| Formula | Symmetry | Functional | Result |
|---|---|---|---|
| vanadium(IV) oxide | I4/m, tetragonal | r2SCAN+U | mean phonon frequency (V) 303 cm-1; mean phonon frequency (O) 460 cm-1 |
| FeV3O8 | Cm | r2SCAN+U | mean phonon frequency (Fe) 254 cm-1; mean phonon frequency (V) 331 cm-1; mean phonon frequency (O) 437 cm-1 |
| SrMg2F6 | P-31m, trigonal | r2SCAN meta-GGA | mean phonon frequency (Sr) 136 cm-1; mean phonon frequency (Mg) 360 cm-1; mean phonon frequency (F) 287 cm-1 |
| CuGa5O8 | F-43m | r2SCAN meta-GGA | mean phonon frequency 359 cm-1; Debye temperature of the mean phonon frequency 689 K; widest phonon gap 44 cm-1; zero point energy 66.8 meV/atom; isochoric specific heat at 298 K 0.494 J/(g K) |
| Ag2FeSnSe4 | Pmn21, orthorhombic | r2SCAN+rVV10 | mean phonon frequency 129 cm-1; Debye temperature of the mean phonon frequency 248 K; widest phonon gap 28 cm-1; zero point energy 24.0 meV/atom; isochoric specific heat at 298 K 0.271 J/(g K) |
| Cu4Al | P213 | r2SCAN meta-GGA | mean phonon frequency (Cu) 156 cm-1; mean phonon frequency (Al) 309 cm-1 |
| Hg2ZnSe3 | Cc, monoclinic | r2SCAN+rVV10 | mean phonon frequency (Hg) 58 cm-1; mean phonon frequency (Zn) 142 cm-1; mean phonon frequency (Se) 151 cm-1 |
| Er3O2F5 | Pnma, orthorhombic | r2SCAN meta-GGA | mean phonon frequency (Er) 150 cm-1; mean phonon frequency (O) 467 cm-1; mean phonon frequency (F) 291 cm-1 |
| C3H4CuN3S | P21/c, monoclinic | r2SCAN+rVV10 | mean phonon frequency (Cu) 126 cm-1; mean phonon frequency (C) 844 cm-1; mean phonon frequency (N) 751 cm-1; mean phonon frequency (H) 1657 cm-1; mean phonon frequency (S) 290 cm-1 |
| AgIn2AsSe2 | I-4m2, tetragonal | r2SCAN+rVV10 | mean phonon frequency (Ag) 74 cm-1; mean phonon frequency (In) 120 cm-1; mean phonon frequency (As) 177 cm-1; mean phonon frequency (Se) 145 cm-1 |
| YBiSe3 | R3m, rhombohedral | r2SCAN+rVV10 | mean phonon frequency (Y) 144 cm-1; mean phonon frequency (Bi) 76 cm-1; mean phonon frequency (Se) 130 cm-1 |
| InGa2N3 | Cc, monoclinic | r2SCAN meta-GGA | mean phonon frequency (In) 167 cm-1; mean phonon frequency (Ga) 234 cm-1; mean phonon frequency (N) 566 cm-1 |